Compound; Symmetry; Case; Functional; Average nearest-neighbor outward relaxation at the defect site [Å]; Displacement d_max of the most displaced host atom [Å]
intermetallic Ir₃Pt; P4/mmm, no. 123; neutral Pt monovacancy, 48-atom cell; r2SCAN; -0.060; 0.128
YRhAu2; I-4m2; neutral Rh-on-Au antisite (site 2 of 2), 32-atom cell; r2SCAN; -0.033; 0.088
intermetallic Sr₂Pd₃InSn₄; P4̄m2, no. 115; neutral Sn monovacancy (site 1 of 3), 30-atom cell; r2SCAN; 0.012; 0.137
intermetallic Ti₃Ir₂Zn₃; P6̄2m, no. 189; neutral Ir-on-Ti antisite, 24-atom cell; r2SCAN; -0.016; 0.092